Computed values

Compound, Space group, System, Theory, Remark, Highest phonon wavenumber at q = 0 (without LO–TO splitting) [1/cm]
ordered Cs₀.₅Rb₁.₅Se, #115, same cell size and shape as CsRb₃S₂, WC, without LO-TO splitting, 125
CdO₆SeTi, #149, same cell size and shape as CdTiTeO₆, B3LYP, without LO-TO splitting, 662
InNi₃Sn₂, #191, +1.5% (0001) biaxial strain, r²SCAN, without LO-TO splitting, 248
CrB-type BNb, #63, +0.8% (001) biaxial strain, HSE06, without LO-TO splitting, 620
Ge₂HfO₈Ti, #82, -, r²SCAN, without LO-TO splitting, 809
Cu₂STe₂Zr, #12, -, r²SCAN, without LO-TO splitting, 307
CdGeZn, #63, -, HSE06, doubtful: it relaxed to a cell whose proportions differ from the given one's by over 8%; without LO-TO splitting, 245
CaMgS2, Cmcm, -, GGA-PBEsol, without LO-TO splitting, 375
AgCuF6, R-3, -, GGA-PBEsol, without LO-TO splitting, 532
Mo₃Nb, #123, -, LDA, without LO-TO splitting, 276
ordered Mg₀.₅Hg₀.₅S, #156, uniaxial strain ε = +2.25% along [11̄00], r²SCAN, without LO-TO splitting, 356
BaMn₂P₂, #164, -, HSE06, doubtful: it relaxed to a cell whose proportions differ from the given one's by over 8%; without LO-TO splitting, 279
SO2Cl2, Fdd2, at 6 GPa, rVV10, without LO-TO splitting, 1340
SSc₂Se₂, #71, -, PET-OMat-S+D3(BJ) (machine-learned potential), without LO-TO splitting, 298
CHf₃N₂Ti, #107, -, GGA-PBEsol, without LO-TO splitting, 647
POFCl2, P21/c, at 2 GPa, rVV10, without LO-TO splitting, 1257